DFT results

We ran GGA-PBEsol on Pb5InTe4 (I4/mmm) and found that its product of bulk resistivity and electron mean free path is 23.6 10⁻¹⁶ Ω m², its minimum ρλ over the transport axes is 16.1 10⁻¹⁶ Ω m², its (ρλ)_max (worst axis) is 30.9 10⁻¹⁶ Ω m² and its spin polarization of the current (negative for minority spin) is 0.00 %.
When MgZn2Al2Ge2 (P-3m1) is calculated with GGA-PBEsol, the product of bulk resistivity and electron mean free path is 27.0 10⁻¹⁶ Ω m², the minimum ρλ over the transport axes is 20.4 10⁻¹⁶ Ω m², the (ρλ)_max (worst axis) is 77.4 10⁻¹⁶ Ω m² and the spin polarization of the current (negative for minority spin) is 0.00 %.